First-principles data

Task: estimate the DFT (r2SCAN) result for vacancy-assisted Mo migration in RhAl (rhodium aluminide) (space group Pm-3m, No. 221) (substituting for Al, as a complex with a vacant Al site) (remark: not checked against measurements).
Answer: impurity–vacancy binding energy (positive if attractive) 0.06 eV

Task: estimate the RPBE on r2SCAN geometries result for vacancy-assisted Ti migration in NiSi2 (nickel disilicide) (space group Fm-3m, No. 225) (substituting for Ni, as a complex with a vacant Ni site) (remark: not checked against measurements).
Answer: impurity–vacancy binding energy (positive if attractive) 0.67 eV

Q: What does RPBE on r2SCAN geometries give for vacancy-assisted Sc migration in WC (tungsten monocarbide) (space group P-6m2, No. 187) (substituting for W, as a complex with a vacant W site) (remark: not checked against measurements; may not be converged with the cell's size)?
A: The impurity–vacancy binding energy (positive if attractive) is 0.69 eV.